Computed values

formula  space group  case  theory  remark  result
wurtzite Zn0.67Mg0.33O with Hf on 2.08% of the cation sites and compensating vacancies on 2.08% of the cation sites  -  stress-free, one quasi-random Zn30Mg16HfO48 cell, single domain  DFT-HSE06  not checked against measurements  stiffness coefficient C11 198 GPa; stiffness coefficient C12 111 GPa; stiffness coefficient C13 96 GPa; stiffness coefficient C33 154 GPa; stiffness coefficient C44 47 GPa
amorphous SiO$_{2}$ surface bearing 4.1 OH groups per nm²  -  bis(dimethylamino)dimethylsilane adsorbed, 1.45 nm² supercell  rev-vdW-DF2//r²SCAN+rVV10  not checked against measurements; one patch of a glass that a learned potential made; the slab has a lower form  non-dissociative adsorption energy (negative if bound) -1.23 eV
Ru (0001), bare  -  reaction HfCp(NMe2)3 → C11H22HfN3* + H* (by C-H scission; HfCp(NMe2)3 = (cyclopentadienyl)tris(dimethylamido)hafnium) at a full inhibitor layer of iodoethane (bound by EtI → C2H4* + I* + ½ H2; 2.5 per nm²), 1.57 nm² supercell  optB88-vdW//r²SCAN+rVV10  not checked against measurements; an unconfirmed saddle  TS energy relative to separated reactants -0.14 eV; transition-state energy relative to the adsorbed state 0.86 eV; increase in TS energy caused by the inhibitor, relative to the uninhibited surface, each at its best site 2.04 eV
gas-phase dissociation InMe(NH2)2 → In(NH2)2 + CH3  -  -  r²SCAN-D4//ωB97X-D3(BJ)  not checked against measurements  BDE(0 K) 2.40 eV
amorphous oxide with a metal composition of In:Ga:Zn = 1:3:6  -  Zn atom (bonded to 4 O; 3.38 Å from the defect) at interstitial H (charge -1; as a hydroxyl; nearest metals Zn at 2.5 Å, Zn at 2.6 Å, Zn at 2.7 Å, Ga at 2.8 Å and Ga at 2.8 Å)  DFT-r2SCAN  such values missed their lab check; a learned potential made the glass; metals trap two of the electrons, and in HSE06 such forms are almost never as stable as charge +1  ⁶⁷Zn quadrupole coupling constant (C_Q) -25.9 MHz; electric field gradient asymmetry parameter 0.38
splitting of a free WOCl$_{2}$ molecule into neutral WOCl and Cl fragments  -  -  CCSD(T)//ωB97X-D3(BJ)  not checked against measurements; some of this molecule's thresholds have a large triples correction; a ground state's spin is unsure  BDE(0 K) 4.58 eV
TiSi$_{2}$  #70  free-standing 0.95 nm diameter [100] nanowire, crystal axes a, b, c in increasing length, each repeating unit containing 24 atoms as Ti$_{8}$Si$_{16}$  RPBE on rescaled r²SCAN geometries  this method missed its lab check on elements' work functions; partly reconstructed from the ideal cut  WF 3.99 eV
gaseous PdF4  -  name: palladium tetrafluoride  PBE0-D3(BJ)//ωB97X-D3(BJ)  not checked against measurements  vertical electron affinity (VEA) 5.43 eV; adiabatic EA 5.91 eV; negative-ion vertical detachment energy 6.05 eV
hydroxylated monoclinic ZrO2(-111), with 4.5 bridging OH per nm², carrying the product of O-H* + RuCp2 → O-Ru(C5H5)* + CpH  -  H2 adsorbed, 1.33 nm² supercell  ωB97M-V//r²SCAN+rVV10  not checked against measurements; the precursor's own reaction is doubtful  non-dissociative adsorption energy (negative if bound) -0.11 eV
low-density amorphous structure of InGaZnO$_{4}$ at 4.75 grams per cubic centimetre  -  In atom (bonded to 5 O; 2.56 Å from the defect) at an O vacancy (charge +2; the missing O was bonded to 3 In; nearest metals In at 2.2 Å, In at 2.3 Å, In at 2.6 Å, Ga at 3.3 Å and Zn at 3.7 Å)  DFT-r2SCAN  such values missed their lab check, which had only other elements; a learned potential made the glass; includes a lasting rearrangement of the glass  ¹¹⁵In quadrupole coupling C_Q (eQV_zz/h) 356 MHz; electric field gradient asymmetry parameter 0.41
an O vacancy in a stack of amorphous HfO2 between Ti3AlC(001) electrodes  -  5.3 Å from the electrode's outer plane at interface 2, in the amorphous HfO2, at a site bonded to 4 Hf, 7.2×10¹³ per cm²  DFT-r2SCAN  one site in one model  ΔN$_{Bader}$ of the electrode due to the defect (positive for electrons gained) 0.01; shortest distance across the vacancy, Hf-Hf 3.28 angstrom
splitting of a free PtOBr$_{2}$ molecule into neutral PtOBr and Br fragments  -  -  CCSD(T)//ωB97X-D3(BJ)  not checked against measurements; includes a large, rough spin-orbit shift; a ground state's spin is unsure  BDE(0 K) 1.62 eV
rutile TiO2  P42/mnm  interstitial Pt  DFT-HSE06  this charge state isn't settled  shortest Pt–O bond length, q = +4 1.95 angstrom; shortest Pt–O bond length, q = +2 1.96 angstrom
fluorite-type CoSi$_{2}$  #225  V$_{\mathrm{Co}}$-mediated Cu$_{\mathrm{Co}}$ diffusion, path: the lowest for long-range travel  DFT-r2SCAN  a rival form or path lies close; not checked against measurements  activation volume for migration (positive when the barrier increases with pressure) 4.4 Å^3; strain derivative of the migration barrier for biaxial strain in the (001) plane (tensile positive), minimum over orientations -80 meV/%; strain derivative of the migration barrier for biaxial strain in the (001) plane (tensile positive), maximum over orientations -10 meV/%; (∂E$_{m}$/∂ε)_min over orientations, uniaxial stress along [100], tension positive -34 meV/%; upper limit over orientations of the slope of hopping barrier versus tensile strain, uniaxial loading along [100] 10 meV/%
BPSG dielectric containing three boron and two phosphorus atoms per 14 silicon atoms (represented by Si$_{28}$B$_{6}$P$_{4}$O$_{75}$)  -  reaction P-O + HF → P-F + H-O of one molecule with one P-O bond, for one 1.56 Å bond taken as typical, with O (linking 1 P and 1 Si at 151°) displaced from the attacked P (4-fold coordinated by O)  PBE0-D3(BJ) on r²SCAN+rVV10 geometries  the glass is a bond-switching model; the highest of 3 saddles; the H passes by way of another atom; a higher saddle may lie on the way  calculated zone-center band gap of the transition-state supercell 7.56 eV
organosilicate glass (SiCOH) with one methyl group to each Si (modelled as Si22C22O33H66)  -  reaction Si-O + HF → Si-F + H-O of one molecule with one Si-O bond, at one 1.64 Å bond picked for a low transition state, with the attacked Si bonded to 2 O and 2 C, and the leaving O to 2 Si at an angle of 137° to the bond, in the product  r²SCAN+rVV10  the glass is a bond-switching model  Bader charge on Si at the site of attack 3.03 e; atoms-in-molecules (AIM) net charge of the leaving oxygen -1.49 e; net Bader charge on the reacting molecule's F -0.86 e; Bader charge q(H) of the transferred atom 0.67 e
La–Tl pair (neutral atoms, isolated)  -  lowest-energy state found, with respect to the isolated atoms  scalar-relativistic MP2  not checked against measurements  energy relative to the separated atoms at R = 0.45 Å 6683.2 eV; energy relative to the separated atoms at R = 0.5 Å 4853.3 eV; energy relative to the separated atoms at R = 0.6 Å 2680.5 eV; energy relative to the separated atoms at R = 0.8 Å 946.7 eV; energy relative to the separated atoms at R = 0.9 Å 591.7 eV; energy relative to the separated atoms at R = 1 Å 374.4 eV
gaseous WO2S  -  name: dioxosulfidotungsten  binary-encounter-Bethe (BEB) theory on Hartree-Fock orbitals with an ωB97M-V threshold  not checked against measurements; Hartree-Fock's electronic state may differ from DFT's  ionization rate constant K$_{iz}$ for Maxwellian electrons at T$_{e}$ = 2 eV 2.6e-16 m³/s; ionization rate constant K$_{iz}$ for Maxwellian electrons at T$_{e}$ = 3 eV 2.1e-15 m³/s; ionization rate constant K$_{iz}$ for Maxwellian electrons at T$_{e}$ = 5 eV 1.4e-14 m³/s; ionization rate constant K$_{iz}$ for Maxwellian electrons at T$_{e}$ = 10 eV 7.1e-14 m³/s
Ti3AlC2  P63/mmc  -  RPBE  not checked against measurements  total Fermi surface area, summed over both spins 15.2 Å⁻²; mean Fermi velocity v$_{F}$ 4.17 ×10⁵ m/s; g(E$_{F}$), electronic density of states per atom at the Fermi level 0.322 states/(eV atom)
gas-phase ion-pair formation e⁻ + InMe3(SMe2) → InMe2(SMe2)⁺ + CH3⁻ + e⁻  -  -  r²SCAN-D4//ωB97X-D3(BJ)  not checked against measurements  minimum energy thermochemically required for the reaction at 0 K 7.73 eV
amorphous HfO$_{2}$ surface bearing 6.7 OH groups per nm²  -  tetrakis(dimethylamido)hafnium adsorbed on a full inhibitor layer of butylphosphonic acid (bound by BuPO3H2 + OH* → PC4H10O3* + H2O; 3.3 per nm²), less one molecule per cell,, 1.19 nm² supercell  transition-state theory on r²SCAN+rVV10  not checked against measurements; one patch of a glass that a learned potential made; with estimated vibrations  Arrhenius activation energy for molecular desorption (250 °C) 1.02 eV; log10 of the attempt frequency for molecular desorption in s⁻¹ at 250 °C 19.1; log10 of the molecular desorption rate constant in s⁻¹ at 150 °C 6.9; log10 of the molecular desorption rate constant in s⁻¹ at 250 °C 9.3; log10 of the molecular desorption rate constant in s⁻¹ at 350 °C 10.8
the reaction Al(CH3CH(CH2)CH3)* + H* → Al* + CH3CH(CH3)CH3* on Al-terminated γ-TiAl(110)  -  -  rev-vdW-DF2  -  transition-state Al–C bond length for the bond being broken 2.23 angstrom; d(C–H) at the transition state for the incipient bond 1.52 angstrom; magnitude of the TS imaginary frequency with the slab atoms held fixed 1376 1/cm; ZPE difference between transition state and initial state -0.04 eV
(Be, W) co-doped anatase TiO$_{2}$ (1 Be_Ti + 1 W_Ti in 8 f.u.)  -  most favorable arrangement found, P1 symmetry, no external stress  r²SCAN+rVV10  not checked against measurements  shortest lattice parameter 3.769 angstrom; middle value of the three lattice constants 3.793 angstrom; lattice constant along the longest crystallographic axis 9.507 angstrom; V$_{cell}$/Z 33.97 Å^3; largest atomic shift from an ideal position 0.87 angstrom
P on Se's site in free-standing monolayer SnSe (puckered)  -  -  r²SCAN+rVV10 + SOC  depends on the cell's size; such values missed their lab check  trap level E$_{t}$ − E$_{v}$ (+/0) -0.14 eV; trap depth E$_{c}$ − E$_{t}$ (+/0) 1.44 eV; defect level ε(+1/0) with respect to the vacuum level -4.79 eV